First-principles data

Q: What does RPBE on r2SCAN geometries give for amorphous Ni50Ta50 with one added Ge atom (initial guess: largest voids, structure relaxed, mean across sites) (remark: not checked against measurements; a learned potential made the glass)?
A: The solution energy with respect to elemental bulk Ge is 0.00 eV and the solution energy at the transition state of the lowest-barrier hop (bulk Ge reference) is 1.10 eV.

Q: What does CCSD(T)//ωB97X-D3(BJ) give for gaseous HfCl4(C2H4) (name: tetrachloro(ethylene)hafnium) (remark: not checked against measurements; DFT may falsely share the charge between the ion's pieces)?
A: The AIE (cation is a loosely bound fragment complex) is 9.95 eV.

Task: estimate the DD-PBE0 on HSE06 geometries result for Cr_{Hf} in HfZrO4 (hafnium zirconium oxide) (No. 7) (polar orthorhombic phase, Hf and Zr in alternate (001) planes, charge +1, spin 1/2, about C1 symmetry, nucleus: O with 1 Cr at 1.61 Å, 1 Hf at 2.61 Å and 1 Zr at 2.70 Å, 1.61 Å from the atom with the most spin) (remark: may be spin-contaminated).
Answer: ¹⁷O A_iso 13.0 MHz, axial component of the ¹⁷O hyperfine tensor, (A∥ − A_iso)/2 -10.6 MHz, nuclear quadrupole coupling constant of ¹⁷O 1.16 MHz and atomic spin population (Voronoi partitioning) -0.186 electrons

Task: estimate the r2SCAN + T-matrix and Boltzmann transport result for Ni_{In} in zinc-blende InP (1 × 10^20 defects per cm^3, each with charge -1 and 2 unpaired electrons, no phonon scattering by free carriers) (remark: this method missed its lab check on dopants that give free carriers; leaves out scattering by the defect's spin or reorientation).
Answer: lattice thermal conductivity κL at 300 K in the mass-only approximation for defect scattering 42.4 W/m·K

Q: What does r2SCAN on r2SCAN+rVV10 geometries give for an N atom (in C10H24N3W; bonded to C and W, and to Mo of the surface) of reacted W(NtBu)2(NMe2)2 (split into C10H24N3W (on Mo) and C2H6N (on Mo)) on bare Mo(110) (coverage 0.65 per nm²) (remark: other products may be lower)?
A: The N Bader charge (ground state) is -1.25 e, the final-state partial charge on N from Bader analysis, including the charge of the core hole is -1.19 e and the increase in the adsorbate's Bader electron population with the core hole (an overestimate of the charge transfer) is 0.83.

Q: What does r2SCAN give for a Zn atom (bonded to 4 O; 3.96 Å from the defect) at interstitial H (charge +1; as a hydroxyl; nearest metals Zn at 2.5 Å, In at 2.5 Å, In at 2.8 Å, In at 2.9 Å and Ga at 2.9 Å) in amorphous 3:1:2 indium-gallium-zinc oxide (remark: such values missed their lab check; a learned potential made the glass)?
A: The C_Q (e²qQ/h) of ⁶⁷Zn is 16.5 MHz and the quadrupole asymmetry parameter η is 0.12.

Task: estimate the HISS result for interstitial H near the interface of SiO2 on relaxed Si0.25Ge0.75(001) (1.5 Å into the amorphous SiO2 from interface 2, bonded to 1 O at charge +1, bonded to 1 Si at charge -1, Fermi level at the VBM of Si0.25Ge0.75, against H2 molecules) (remark: one site in one model; not checked against measurements).
Answer: defect formation energy in charge state +1 0.88 eV

Task: estimate the LAK on r2SCAN geometries result for an In atom (bonded to 6 O; 3.31 Å from the defect) at interstitial H (charge +1; as a hydroxyl; nearest metals Ga at 2.5 Å, In at 2.6 Å, In at 2.8 Å, In at 3.1 Å and In at 3.3 Å) in amorphous 3:2:1 indium-gallium-zinc oxide (remark: such values missed their lab check, which had only other elements; a learned potential made the glass; the sign means little, as η is near 1).
Answer: nuclear quadrupole interaction constant C_Q(¹¹⁵In) -226 MHz

Task: estimate the r2SCAN+rVV10 result for a C atom (in a molecule with no bond to the surface; bonded to 3 H and C) of intact adsorbed HexSH on Si(100)-(2×1):H,OH with one of each on every dimer and all OH along the same edge of the row (coverage 0.85 × 10¹⁴ cm⁻²) (remark: the surface is metastable, as it has a lower form).
Answer: bonded C–H distance 1.09 angstrom, carbon–carbon bond length 1.52 angstrom and vertical distance above the highest heavy atom of the adsorbate-free surface 2.7 angstrom

Task: estimate the ωB97M-V/SMD//B3LYP-D4 result for the aqueous-phase reaction of HF and H3O⁺ with the Si cluster model Si(SiH3)3-SiH3 that breaks the Si–Si bond (extra explicit H2O: 3, etchant: 1 mol/L, preassociated, pathway: direct, no adduct) (remark: this method missed its lab check).
Answer: Gibbs free energy of activation ΔG‡ at 25 °C for the greatest climb from the reactants or any previously reached minimum 170.5 kJ/mol and base-10 logarithm of the per-bond Eyring rate in s⁻¹ at 25 °C and a pre-associated etchant concentration of 1 mol L⁻¹ -17.1

Q: What does PBEsol on rescaled r2SCAN geometries give for the bound Ar–vacancy pair, with the vacancy on the W site, in WN (tungsten nitride) (No. 221) (V_W-trapped Ar, 3 W/7 N coordination, host N relaxed away from lattice sites, V_W formation counted, referenced to Ar(g) and pure W) (remark: not checked against measurements)?
A: The heat of solution without zero-point correction is 7.73 eV and the energy of solution corrected for zero-point vibrations using r2SCAN frequencies is 7.78 eV.

Task: estimate the ωB97X-D3(BJ) result for an intermediate of the gas-phase ligand exchange ScCp2Cl + Al(CH3)3 → Sc(CH3)CpCl + Al(CH3)2Cp (singlet spin state, old bonds retained alongside the new).
Answer: entropy relative to the separated reactants at 298 K and 1 bar -211.0 J/(mol K), scandium–aluminum interatomic distance for the additional bond joining the reactants 3.00 angstrom, MBO of the extra Sc–Al bond between the two reactants 0.13 and net charge of the first reactant fragment from Hirshfeld population analysis 0.04 e

Q: What does HSE06 on r2SCAN geometries give for a Zn atom (bonded to 4 O at 1.94 to 2.05 Å) in amorphous 2:1:3 indium-gallium-zinc oxide (defect-free quenched configuration #5) (remark: such values missed their lab check; a learned potential made the glass)?
A: The C_Q (e²qQ/h) of ⁶⁷Zn is -14.3 MHz.

Q: What does r2SCAN+rVV10 give for an O atom (in C8H24N4O3Ta; bonded to C, O and Ta) of the adsorbed product of the step O-Ta(NMe2)4* + O3 → O-Ta(NMe2)3(NMeCH2-OOOH)* (earlier: Ta(NMe2)5 binds at O-H and loses NMe2 as HNMe2) on (101) surface of α-cristobalite SiO2 with a single-silanol density of 4.9 nm⁻² (coverage 0.61 × 10¹⁴ cm⁻²) (remark: the product may have lower forms)?
A: The bonded O–C distance is 1.47 angstrom, the oxygen–oxygen bond length is 1.47 angstrom, the bonded O–Ta distance is 2.45 angstrom and the vertical distance above the highest heavy atom of the adsorbate-free surface is 2.3 angstrom.

Task: estimate the harmonic transition-state theory on optB88-vdW//rev-vdW-DF2 result for the surface step Ru(acac)_ad → Ru(CH3C(O)CHC(CH2)O)_ad + H_ad on ruthenium (10-11) (acac: acetylacetonate) (remark: the same calculation in rev-vdW-DF2 missed its lab check on barriers; close to its periodic image, so may depend on the cell's size).
Answer: log₁₀ of the forward rate constant kf (s⁻¹) at 200 °C 10.5, log₁₀ of the forward rate constant kf (s⁻¹) at 300 °C 10.9 and log₁₀ of the forward rate constant kf (s⁻¹) at 400 °C 11.2

Q: What does HSE06 give for Lu on Hf's site next to interstitial Cu in monoclinic HfO2 (P21/c) (in its lowest form at each charge) (remark: not checked against measurements)?
A: The formation energy change ΔE_form of the defect in charge state 0 for a -1.5% hydrostatic change in cell volume is 212 meV, the formation energy change ΔE_form of the defect in charge state 0 for a +1.5% hydrostatic change in cell volume is -212 meV, the strain-induced shift in formation energy under -2% in-plane biaxial strain on (001), charge state q = 0 is 396 meV, the strain-induced shift in formation energy under +2% in-plane biaxial strain on (001), charge state q = 0 is -401 meV, the formation energy relative to the unstrained crystal at -1% strain under [100] uniaxial stress, defect charge 0 is 70 meV and the formation energy relative to the unstrained crystal at +1% strain under [100] uniaxial stress, defect charge 0 is -71 meV.

Q: What does HSE06-D3(BJ)//r2SCAN+rVV10 give for the reaction N-AlH2(NMe3)* + NH3 → N-AlH(NH2)(NMe3)* + H2 (co-reactant's ligand exchange; following N-H* + AlH3(NMe3) → N-AlH2(NMe3)* + H2; the grafted Al is bonded to one N and two NH2 of the surface) on AlN (10-10) facet with one Al–NH2 bond per top Al and one N–H bond per top N (A_cell = 0.93 nm²) (remark: other bonds change too)?
A: The calculated thin-slab band gap including surface states after the reaction and removal of any gaseous product is 4.80 eV, the slab HOMO energy vs. vacuum after reaction (any gas-phase product removed) is -5.66 eV and the slab LUMO energy relative to vacuum after the reaction step (any gaseous product removed) is -0.86 eV.

Q: What does DD-r2SCAN give for Cl incorporated on the C sublattice paired with vanadium incorporated on the Si sublattice in 4H-SiC (No. 186) (ground-state configuration in each charge state) (remark: the spin is unsure; not checked against measurements)?
A: The relaxation volume for q = +1, EF at the VBM is 15.1 Å3, the relaxation volume for q = +1, EF at the CBM is 15.6 Å3, the rate of change of the formation energy with equibiaxial tensile strain in (001), charge +1, Fermi level at the top of the valence band is -547 meV/%, the dE_f/dε for uniaxial stress ∥ [100] (ε > 0 in tension, q = +1, EF = E_VBM, min. over orientations) is -223 meV/% and the upper limit over orientations of the formation energy vs. tensile strain slope, uniaxial stress along [100], charge +1, Fermi energy at the valence band edge is -208 meV/%.

Task: estimate the r2SCAN result for an O atom (bonded to 3 Ga; 3.99 Å from the defect) at an O vacancy (charge +2; the missing O was bonded to 3 Ga; nearest metals Ga at 2.4 Å, Ga at 2.5 Å, Ga at 2.7 Å, Ga at 3.1 Å and Ga at 3.7 Å) in amorphous-phase Ga2O3 (remark: not checked against measurements; a learned potential made the glass; includes a lasting rearrangement of the glass; without the cell's charged background, about 0.2 eV higher per unit of positive charge; with the core hole its sign may differ).
Answer: initial-state chemical shift of the O 1s binding energy from its mean in the defect-free film 0.07 eV and defect-induced initial-state shift in the O 1s binding energy of the same atom -0.13 eV

Task: estimate the RPBE-D3(0) on r2SCAN+rVV10 geometries result for a single Cl atom on free-standing monolayer 1H-WSe2 with two Se vacancies, one per face, as close together as possible (remark: barely checked against measurements).
Answer: binding energy at the most stable site (relative to the free atom, positive if bound) 2.79 eV, ΔE relative to ½ Cl2, deepest site -1.49 eV and energy of the deepest site relative to adsorption on the pristine sheet -1.73 eV

Q: What does r2SCAN+rVV10 give for a shorted capacitor of tetragonal (P42/nmc) Hf0.5Zr0.5O2 (100) between RuAl(110) electrodes (8 cation planes thick, ordered alloy, clamped to the polar phase's lattice, pseudocubic indices, fourfold axis in the plane along the polar phase's long axis, CsCl-type RuAl strained to fit the film, abrupt single-domain model) (remark: not checked against measurements)?
A: The electric field across the film thickness (magnitude) is 0.1 MV/cm.

Q: What does DD-r2SCAN + one-dimensional multiphonon theory with HSE06 coupling give for Sb_{Y} in cubic Y2O3 (Y site type: 6 × O at mean 2.28 Å, spin polarization 1 μB at q = -3 and 0 μB at q = -4) (remark: it has rearranged away from the named sites; one charge is never the lowest (negative U); the same atoms are lower as another defect; the repulsion is overstated; such values missed their lab check badly, and real capture can be far faster)?
A: The electron-capture cross section of the -3 charge state at 300 K, direct multiphonon process is 6.8e-20 cm².

Q: What does r2SCAN give for an In atom (bonded to 6 O; 2.51 Å from the defect) at interstitial H (charge -1; as a hydroxyl; nearest metals Ga at 2.3 Å, In at 2.4 Å, In at 2.5 Å, In at 2.7 Å and In at 2.8 Å) in amorphous indium-gallium oxide (2:1 In:Ga) (remark: such values missed their lab check, which had only other elements; a learned potential made the glass; it may ionize in a larger cell; metals trap two of the electrons, and in HSE06 such forms are almost never as stable as charge +1)?
A: The nuclear quadrupole interaction constant C_Q(¹¹⁵In) is 250 MHz and the quadrupole asymmetry parameter η is 0.41.

Task: estimate the PBEsol result for Cr at the Mo/TiN coincidence phase boundary, (110) plane of Mo against the Ti-terminated (111) plane of TiN (A = 0.98 nm² per solute, coincidence lattice of 14:13 surface meshes, azimuthal rotation 0.8°, TiN strained by 0.2% and -2.7%) (remark: the same calculation in r2SCAN missed its lab check; an idealized interface, with no sites tried inside the TiN).
Answer: free-surface minus interface segregation energy per solute atom (Rice-Wang, negative = embrittling), with the solute on the Mo fracture surface 0.12 eV